Within r²SCAN, Sc₄Zn₃Ge (R3̄m) is found to have an avg. Bader vol. (Sc) of 12.2 Å^3, an avg. Bader vol. (Zn) of 23.2 Å^3 and an avg. Bader vol. (Ge) of 28.8 Å^3.
Within r2SCAN+U, LiCo(CO₃)(PO₄) (P2₁) is found to have an avg. Bader vol. (Li) of 3.3 Å^3, an avg. Bader vol. (Co) of 6.9 Å^3, an avg. Bader vol. (C) of 3.4 Å^3, an avg. Bader vol. (P) of 2.8 Å^3 and an avg. Bader vol. (O) of 15.3 Å^3.
Within r²SCAN, La₂Mg₁₂Ag₅ (R3̄m) is found to have an avg. Bader vol. (La) of 29.4 Å^3, an avg. Bader vol. (Mg) of 12.1 Å^3 and an avg. Bader vol. (Ag) of 43.8 Å^3.
V2CoRh3 (Cmmm) was studied in r²SCAN, where its avg. Bader vol. (V) equals 9.4 Å^3, its avg. Bader vol. (Co) equals 11.2 Å^3 and its avg. Bader vol. (Rh) equals 16.2 Å^3.
Zr₅Pb₃O (P6₃/mcm) was studied in r²SCAN, where its avg. Bader vol. (Zr) equals 16.6 Å^3, its avg. Bader vol. (Pb) equals 29.8 Å^3 and its avg. Bader vol. (O) equals 12.0 Å^3.
Cs₂CeBi₂S₆ (C2/m) was studied in r2SCAN+rVV10, where its avg. Bader vol. (Cs) equals 37.8 Å^3, its avg. Bader vol. (Ce) equals 18.7 Å^3, its avg. Bader vol. (Bi) equals 22.1 Å^3 and its avg. Bader vol. (S) equals 32.9 Å^3.
ScAgAl (P6̄2m) was studied in r²SCAN, where its avg. Bader vol. (Sc) equals 11.8 Å^3, its avg. Bader vol. (Ag) equals 28.1 Å^3 and its avg. Bader vol. (Al) equals 16.0 Å^3.
Within r2SCAN+U, KNiPuBr₆ (P3̄1c) is found to have an avg. Bader vol. (K) of 23.1 Å^3, an avg. Bader vol. (Ni) of 11.5 Å^3, an avg. Bader vol. (Pu) of 21.7 Å^3 and an avg. Bader vol. (Br) of 40.6 Å^3.
LaIr₃B₂ (P6/mmm) was studied in r²SCAN, where its avg. Bader vol. (La) equals 17.7 Å^3, its avg. Bader vol. (Ir) equals 17.1 Å^3 and its avg. Bader vol. (B) equals 7.2 Å^3.
Within r2SCAN+rVV10, Ag₂IF (Cmce) is found to have an avg. Bader vol. (Ag) of 18.1 Å^3, an avg. Bader vol. (I) of 33.0 Å^3 and an avg. Bader vol. (F) of 13.9 Å^3.
Cs₃Rb₂InBr₆ (C2/m) was studied in r2SCAN+rVV10, where its avg. Bader vol. (Cs) equals 40.4 Å^3, its avg. Bader vol. (Rb) equals 29.7 Å^3, its avg. Bader vol. (In) equals 34.3 Å^3 and its avg. Bader vol. (Br) equals 47.1 Å^3.
Within r²SCAN, SrAg₂ZnSn (Imm2) is found to have an avg. Bader vol. (Sr) of 20.4 Å^3, an avg. Bader vol. (Ag) of 24.6 Å^3, an avg. Bader vol. (Zn) of 19.5 Å^3 and an avg. Bader vol. (Sn) of 28.0 Å^3.